Simulation summary

## intermetallic W5Cu (P4/mmm), in the Nb5Cu lattice
TM results
near-Fermi-level density of states (DOS, window half-width ≈ 0.2 eV): 0.616 states/eV per atom

## intermetallic Y2ScRh3 (P4/mmm)
r²SCAN+SOC results
ΔEf: -0.9 eV per atom

## ordered AlAs0.75Sb0.25 (P-4m2)
DFT (LDA) results
conduction-band effective mass: 0.16 m₀

## GeLi2O4Rb2 (C2/m)
DFT (r2SCAN) results
conduction-band effective mass: 0.42 m₀

## gold indium telluride AuInTe2 (P1)
r²SCAN+D4 results
remark: doubtful: it includes the strain energy of another functional's geometry
ΔEf: -0.3 eV per atom

## scandium zirconium nitride ScZrN (P3m1)
hybrid DFT (HSE06) results
remark: without LO-TO splitting
maximum zone-center phonon frequency (no LO-TO splitting): 509 cm⁻¹

## ordered Hf0.5Ti0.5PdW (Imm2), +0.75% axial strain in the [010] direction
DFT (r2SCAN) results
volume: 17 A^3/atom

## intermetallic CuIr3 (Cmmm), -2.4% axial strain in the [100] direction
DFT (PBEsol) results
maximum distance from Cu to its first-shell neighbors: 2.689 Å
average transverse strain: 0.767 %

## Bi2O8Sb4Te (P-1)
DFT (PBEsol) results
bulk modulus B0: 20 GPa

## cesium strontium gallium chloride CsSrGaCl6 (P312)
DFT (PBEsol) results
remark: without LO-TO splitting
maximum zone-center phonon frequency (no LO-TO splitting): 267 cm⁻¹

## LuNbO4 (lutetium niobate) (P4/nbm)
r²SCAN+D3(BJ) results
ΔEf: -3.5 eV per atom

## intermetallic CuAu2 (C2/m), in the PdAu2 lattice
DFT (PBEsol) results
softest optical mode frequency at q = 0 (negative if unstable): 44.45 cm⁻¹

## copper tin antimonide Cu2SnSb (R-3m)
BEEF-vdW results
near-Fermi-level density of states (DOS, window half-width ≈ 0.2 eV): 0.406 states/eV per atom
average electron speed at the Fermi level: 10.77 10⁵ m/s

## ZrTe2 (zirconium ditelluride) (R-3m), P = 3 GPa
rVV10 results
volume: 30 A^3/atom

## Cl6Ge2Pb (C2/m)
DFT (r2SCAN) results
εs: 10

## cesium tantalum sulfide Cs3TaS4 (I-43m)
PET-OMat-S (machine-learned potential) results
ΔEf: -1.3 eV per atom